quartz (silica) (P3$_2$21), Al$_{\mathrm{Si}}$–Zr$_{\mathrm{Si}}$ pair, charge 0, C1 symmetry, local vibrational mode: the only one, mostly of atoms other than the defect's Al, in a phonon gap by RPBE at r²SCAN's lattice (remark: its lab check passed, but had no case like this) => harmonic vibrational frequency 967 1/cm
H-saturated Si(100)-2×1 (two H per dimer, one on each Si), band of the bend of SiH bonded to three Si (10 modes per cell) at the reacting site before the step Si-H* + Ir(acac)3 → Si-Ir(acac)2* + Hacac, 1.2 nm² per periodic cell by r²SCAN+rVV10 => intensity-weighted ⟨ν̃_harm⟩ 622 1/cm, harmonic freq. (deuterated, H → D) 460 1/cm
amorphous InGaZnO4 with 6.9 OH per nm², band of the bend of OH bonded to two Zn (one mode per cell) at the reacting site before the step O-HfCl3* + H2O → O-HfCl2(OH)* + HCl (earlier: HfCl4 binds at O-H and loses Cl as HCl), 1.2 nm² cell by r²SCAN+rVV10 (remark: such values missed their lab check in r2SCAN+rVV10; one small patch, and a learned potential made the glass; other bonds also changed, which the equation doesn't show) => harmonic frequency 802 1/cm, harmonic freq. (deuterated, H → D) 596 1/cm
hexagonal lanthana (P$\bar{3}$m1), Al$_{\mathrm{La}}$–H$_{\mathrm{i}}$ pair, charge -1, Cs symmetry, local vibrational mode: the 2nd highest of 7 by HSE06 at r²SCAN's lattice => vibrational wavenumber in the harmonic approximation using a cell with 70 sites and a single k point 920 1/cm
bare molybdenum (110) substrate, band of the Co-C stretch of CH bonded to two C and Co (one mode per cell) at the reacting site after the step CoCp(CO)2 → Co(C5H5)(CO)* + CO*, 1.1 nm² per periodic cell by r²SCAN+rVV10 (remark: such values missed their lab check in r2SCAN+rVV10; the product may have lower forms) => harmonic frequency 361 1/cm, harmonic freq. (deuterated, H → D) 340 1/cm
diamond-cubic germanium (Fd$\bar{3}$m), C$_{\mathrm{Ge}}$–H$_{\mathrm{i}}$ pair, at the measured lattice, charge 0, C3v symmetry, local vibrational mode: the 4th highest of 4 by r²SCAN => harmonic vibrational frequency 471 1/cm, ω$_{harm}$ (defect H → D) 456 1/cm, vibrational frequency in the harmonic approximation with the defect's C labelled as ¹³C rather than ¹²C 456 1/cm
3C-silicon carbide, V$_{\mathrm{Si}}$–H$_{\mathrm{i}}$ pair, 3C polytype, charge -1, C3v symmetry, local vibrational mode: the 2nd highest of 2, a bend or wag of H across its bond to C, 2-fold degenerate by HSE06 at r²SCAN's lattice => harmonic vibrational frequency 1032 1/cm
wurtzite GaN (P63mc), Fe on Ga's site next to interstitial Be, charge +1, Cs symmetry, local vibrational mode: the 2nd highest of 7 by HSE06 at r²SCAN's lattice (remark: may lie within the host's longitudinal optical band) => harmonic vibrational frequency 788 1/cm
bare ruthenium (0001) substrate, band of the C-O stretch of CO bonded to Ru (mixed with the C-O stretch of CO bonded to W; one mode per cell) at the reacting site after the step W(CO)6 → W(CO)5* + CO*, 1.0 nm² per periodic cell by r²SCAN+rVV10 (remark: such values missed their lab check in r2SCAN+rVV10; the product may have lower forms) => harmonic frequency 2013 1/cm
rutile tin dioxide, Si$_{\mathrm{Sn}}$ center, charge 0, D2h symmetry, local vibrational mode: the highest of 3, mostly of atoms other than the defect's Si, in a phonon gap by PBEsol at r²SCAN's lattice (remark: its lab check passed, but had no case like this) => harmonic vibrational frequency 430 1/cm
cubic zinc sulphide, Cl$_{\mathrm{S}}$–H$_{\mathrm{i}}$ pair, charge 0, C2v symmetry, local vibrational mode: the 3rd highest of 4, a bend or wag of H across its bonds to Zn and Zn by RPBE at r²SCAN's lattice => vibrational wavenumber in the harmonic approximation using a cell with 64 sites and a single k point 653 1/cm
bare rhodium (111) substrate, band of the symmetric Ti-Cl stretch of Cl bonded to Rh and Ti (one mode per cell) at the reacting site before the step TiCl3* → TiCl2* + Cl* (earlier: TiCl4 dissociates at its bond to Cl), 1.0 nm² per periodic cell by rev-vdW-DF2 (remark: such values missed their lab check in r2SCAN+rVV10) => harmonic frequency 316 1/cm
hydroxylated monoclinic HfO$_2$($\bar{1}$11) slab carrying 2.3 bridging and 2.3 terminal OH groups per square nanometer, band of the Ti-Cl stretch of Cl bonded to Ti (mixed with the antisymmetric Hf-O stretch of O bonded to three Hf and Ti; antisymmetric Hf-O stretch of OH bonded to two Hf; one mode per cell) at the reacting site after the step O-H* + TiCl4 → O-TiCl3* + HCl, 1.3 nm² per periodic cell by r²SCAN+rVV10 (remark: such values missed their lab check in r2SCAN+rVV10; the product may have lower forms; less sure, as it couples to atoms that were held) => harmonic frequency 435 1/cm, harmonic freq. (deuterated, H → D) 433 1/cm
zinc-blende gallium arsenide (F$\bar{4}$3m), C$_{\mathrm{As}}$–Te$_{\mathrm{As}}$ pair, charge 0, Cs symmetry, local vibrational mode: the 2nd highest of 3 by PBEsol at r²SCAN's lattice => vibrational wavenumber in the harmonic approximation using a cell with 64 sites and a single k point 567 1/cm
MgO(111) bearing 13.1 bridging OH per nm², loss peak (mostly the O-H stretch of OH bonded to three Mg) in the infrared difference spectrum (after less before, reacting groups only, field normal to the surface, 20 cm-1 line width) of the step O-H* + Hf(NMe2)4 → O-Hf(NMe2)3* + HNMe2, 0.9 nm² per periodic cell by r²SCAN+rVV10 (remark: such values missed their lab check in r2SCAN+rVV10; the product may have lower forms) => harmonic frequency 3911 1/cm
hydroxylated α-Al2O3(0001), with 15.3 bridging OH per nm², band of the Al-O stretch of OH bonded to two Al (4 modes per cell) at the reacting site after the step O-H* + MoOCl4 → O-MoOCl3* + HCl, 1.4 nm² cell by r²SCAN+rVV10 (remark: such values missed their lab check in r2SCAN+rVV10; the product may have lower forms; less sure, as it couples to atoms that were held) => intensity-weighted ⟨ν̃_harm⟩ 689 1/cm
β-Si$_3$N$_4$(0001) surface terminated with 6.0 NH$_2$ and 6.0 NH per nm², band of the N-H stretch of hydrogen-bonded NH bonded to two Si (the higher in wavenumber of 2 such; one mode per cell) at the reacting site after the step N-H* + SiCl4 → N-SiCl3* + HCl, 1.5 nm² per periodic cell by r²SCAN+rVV10 (remark: such values missed their lab check in r2SCAN+rVV10; the product may have lower forms) => harmonic frequency 3288 1/cm, harmonic freq. (deuterated, H → D) 2402 1/cm
ZB indium phosphide, Cd$_{\mathrm{In}}$–H$_{\mathrm{i}}$ pair, charge 0, C3v symmetry, local vibrational mode: the highest of 3 found about its light atoms, mainly a stretch of P-H by RPBE at r²SCAN's lattice => vibrational wavenumber in the harmonic approximation using a cell with 64 sites and a single k point 2376 1/cm
bare iridium (111) substrate, band of the rock of CH3 bonded to Si (the 3rd highest in wavenumber of 3 such; one mode per cell) at the reacting site before the step Cl* + SiMe3* → SiMe3Cl (earlier: SiMe3Cl dissociates at its bond to Cl), 1.0 nm² per periodic cell by GGA-PBEsol (remark: such values missed their lab check in r2SCAN+rVV10) => harmonic frequency 631 1/cm
bare C-type In$_2$O$_3$(111), band of the antisymmetric Mo-O stretch of O bonded to In and Mo (2 modes per cell) at the reacting site after the step MoO2Cl2 → MoO2Cl* + Cl*, 1.8 nm² per periodic cell by rev-vdW-DF2 (remark: such values missed their lab check in r2SCAN+rVV10; other bonds also changed, which the equation doesn't show; the product may have lower forms) => intensity-weighted ⟨ν̃_harm⟩ 853 1/cm
hydroxylated β-Ga$_2$O$_3$(010) (5.8 terminal OH/nm², 5.8 bridging OH/nm²), band of the torsion of OH bonded to Ga (mixed with the Ga-O stretch of OH bonded to two Ga; the lower in wavenumber of 2 such; 2 modes per cell), 1.4 nm² per periodic cell by rev-vdW-DF2 (remark: such values missed their lab check in r2SCAN+rVV10; less sure, as it couples to atoms that were held) => intensity-weighted ⟨ν̃_harm⟩ 423 1/cm
(2×1)-O on W(110), 0.5 ML, threefold hollow adsorption, band of the antisymmetric W-O stretch of O bonded to Si and three W (the higher in wavenumber of 2 such; one mode per cell) at the reacting site after the step SiMe3(NMe2) → SiMe3* + NMe2*, 1.1 nm² per periodic cell by rev-vdW-DF2 (remark: such values missed their lab check in r2SCAN+rVV10; the product may have lower forms) => harmonic frequency 432 1/cm
alpha-SnO (P4/nmm), In on Sn's site next to N on O's site, charge -1, Cs symmetry, local vibrational mode: the 2nd highest of 2, mainly a stretch of Sn-N by RPBE at r²SCAN's lattice (remark: its lab check passed, but had no case like this; may lie within the host's longitudinal optical band) => harmonic vibrational frequency 543 1/cm
TiN(111), with a full layer of NH in the places of the next N, band of the antisymmetric Ti-N stretch of N bonded to Mo and three Ti (mixed with the antisymmetric Ti-N stretch of NH bonded to three Ti; Mo-Cl stretch of Cl bonded to Mo; one mode per cell) at the reacting site after the step N-H* + MoO2Cl2 → N-MoO2Cl* + HCl, 0.9 nm² cell by GGA-PBEsol (remark: such values missed their lab check in r2SCAN+rVV10; an idealized termination; the product may have lower forms; less sure, as it couples to atoms that were held) => harmonic frequency 400 1/cm
CuAu-I ordered InGaAs2 (P-4m2), C on As's site next to Sn on In's site, In and Ga in alternate (001) planes (the real alloy is mostly random), charge 0, Cs symmetry, local vibrational mode: the 2nd highest of 3 by r²SCAN => harmonic vibrational frequency 519 1/cm, vibrational wavenumber in the harmonic approximation using a cell with 64 sites and a single k point 526 1/cm, vibrational frequency in the harmonic approximation with the defect's C labelled as ¹³C rather than ¹²C 500 1/cm